Simulation summary

Formula, Case, Theory, Remark, Result
w-AlN, "Va_Al-Si_Al complex, M_tot = 3 μ_B at q = +1, M_tot = 2 μ_B at q = 0", HSE06 + one-dimensional multiphonon theory, "the spin is unsure; such values missed their lab check badly, and real capture can be far faster", "direct non-radiative multiphonon capture cross-section for holes at room temperature, defect initially in charge state 0 4e-17 cm²; direct non-radiative multiphonon capture cross-section for holes at 150 K, defect initially in charge state 0 4.4e-17 cm²; direct non-radiative multiphonon capture cross-section for holes at 450 K, defect initially in charge state 0 4.8e-17 cm²; C_p (300 K, direct multiphonon capture, defect charge q = 0 before capture) 3.7e-10 cm³/s; activation energy of the hole capture cross section near 300 K for charge state 0 0.01 eV"
the aqueous cleavage of the Al-As bond of Al(OH)2(H2O)-AsH2 (a cluster model of AlAs) by H3PO4, "3 further explicit waters, etchant at 1 mol/L, a path on which the metal first binds the new group", r²SCAN-D4/SMD//B3LYP-D4, this method missed its lab check; includes the metal's uptake of water; the metal may hold too few waters, "free energy of intermediate 3 with respect to the isolated reactants at 25 °C (bond not yet cleaved, metal bearing a new group other than water) -76.2 kJ/mol; Gibbs free energy of the product complex relative to the separated reactants at 25 °C -117.2 kJ/mol"
amorphous organosilicate dielectric (SiCOH) containing one -CH3 group per silicon atom (simulated as Si22C22O33H66), "reaction Si-CH3 + H2S → Si-SH + CH4 of one molecule with one Si-CH3 bond, minimum encountered when sampling such bonds", rev-vdW-DF2 on r²SCAN+rVV10 geometries, "barely checked against measurements; the glass is a bond-switching model; probably about 0.2 eV too low, to judge by coupled cluster on molecules", E_TS (vs. free gas + empty glass) 1.78 eV
a free-standing (010) film of 6 cation layers cut from non-polar orthorhombic (Pbcn) HfO2, "indexed on a 4.9 × 5.7 × 5.2 Å cell, with 2 H2O taken up on each face per 25 Å² cell", r²SCAN+rVV10, this method missed its lab check; it may have no barrier to the lower form; only metastable, "surface energy γ (mean of both faces, relative to the crystal and free H2O at 0 K) -0.10 J m-2; adsorption energy per H2O relative to the bare film (negative if favorable) -1.465 eV"
clean α-Al2O3(1-102) surface, "etch step (*Cl)2(*O)2AlCl → the surface without it + AlCl3(g) (AlCl3 leaving; once the site has reacted with 3 HCl), in-plane cell area of 1.22 nm²", r²SCAN+rVV10, the saddle covers only part of the step, ΔE_ZPE‡ 0.00 eV
gas-phase conversion of MoF6 to MoBrF5 via protonolysis by HBr with release of HF, -, ωB97X-D3(BJ), -, entropy change from separated reactants to the transition state on the singlet potential energy surface at 298 K and 1 bar -135.1 J/(mol K); zero-point energy of the singlet transition state relative to the separated reactants 2.3 kJ/mol
amorphous In-Ga-Zn-O (In:Ga:Zn = 2:1:1), "O atom (neighbours Ga at 1.87 Å (which has 4 O), Zn at 1.96 Å (4 O), In at 2.21 Å (6 O), In at 2.59 Å (6 O)), undefected host, quenched structure no. 7, broadening width 1 eV, energies corrected to reproduce the experimental peak in ZnO", r²SCAN with half a core hole, not checked against measurements; a learned potential made the glass, "oxygen K-edge photoabsorption cross section at peak 1 of 4 1.05 Mb; σ_peak (O K-edge, 2nd of 4 peaks) 0.97 Mb; σ_abs at the 3rd of 4 O K-edge peaks 1.01 Mb; O K-edge XAS peak cross-section (peak 4 of 4) 0.43 Mb"
beta-Si3N4, "Hf_Si-C_Si complex, M_tot = 1 μ_B at q = -1, M_tot = 0 μ_B at q = -2", HSE06 hybrid DFT, it has rearranged away from the named sites; such energies were too low in their lab check, "vertical optical emission energy, conduction band to defect, charge -1 before capture 0.20 eV; vertical optical transition energy for electron ionization at q = -2 4.91 eV; vertical emission energy for recombination of a valence band hole with the defect in charge state -2 0.86 eV; Franck-Condon photoionization energy for hole release from charge -1 5.57 eV"